DFT results

YAG (yttrium aluminum garnet), ruthenium incorporated on the aluminum sublattice (Ru_Al), lattice site of multiplicity 16 and Wyckoff letter a, bonded to 6 O, bond lengths averaging 1.92 Å; DD-RSH-CAM; nearest-neighbour Ru–O distance, charge state +3: 1.92 angstrom; displacement of Ru from the lattice site in charge state +3: 0.01 angstrom; nearest-neighbour Ru–O distance, charge state +2: 1.92 angstrom; displacement of Ru from the lattice site in charge state +2: 0.00 angstrom; nearest-neighbour Ru–O distance, charge state +1: 1.97 angstrom; displacement of Ru from the lattice site in charge state +1: 0.00 angstrom
α-aluminium oxide (R-3c), ruthenium incorporated on the aluminum sublattice (Ru_Al); DFT-HSE06; nearest-neighbour Ru–O distance, charge state -1: 2.06 angstrom; displacement of Ru from the lattice site in charge state -1: 0.08 angstrom; nearest-neighbour Ru–O distance, charge state -5: 1.97 angstrom; displacement of Ru from the lattice site in charge state -5: 0.92 angstrom
hexagonal La2O3 (P-3m1), Ru on La's site; DFT-r2SCAN; nearest-neighbour Ru–O distance, charge state -3: 2.11 angstrom; displacement of Ru from the lattice site in charge state -3: 1.30 angstrom
ferroelectric LN (R3c), ruthenium incorporated on the niobium sublattice (Ru_Nb); DD-RSH-CAM; nearest-neighbour Ru–O distance, charge state +3: 1.72 angstrom; displacement of Ru from the lattice site in charge state +3: 0.31 angstrom; nearest-neighbour Ru–O distance, charge state +2: 1.78 angstrom; displacement of Ru from the lattice site in charge state +2: 0.28 angstrom; nearest-neighbour Ru–O distance, charge state +1: 1.80 angstrom; displacement of Ru from the lattice site in charge state +1: 0.19 angstrom
ferroelectric orthorhombic hafnium dioxide, ruthenium incorporated on the hafnium sublattice (Ru_Hf); DFT-r2SCAN; nearest-neighbour Ru–O distance, charge state -4: 2.02 angstrom; displacement of Ru from the lattice site in charge state -4: 1.00 angstrom
tetragonal BaTiO3 (P4mm), Ru on Ti's site; DFT-HSE06 (remark: the perfect host is probably unstable at 0 K); nearest-neighbour Ru–O distance, charge state -2: 2.10 angstrom; displacement of Ru from the lattice site in charge state -2: 0.14 angstrom
LiNbO3-type lithium metatantalate, ruthenium incorporated on the tantalum sublattice (Ru_Ta); DD-RSH-CAM; nearest-neighbour Ru–O distance, charge state +3: 1.80 angstrom; displacement of Ru from the lattice site in charge state +3: 0.27 angstrom; nearest-neighbour Ru–O distance, charge state +2: 1.81 angstrom; displacement of Ru from the lattice site in charge state +2: 0.22 angstrom; nearest-neighbour Ru–O distance, charge state +1: 1.84 angstrom; displacement of Ru from the lattice site in charge state +1: 0.15 angstrom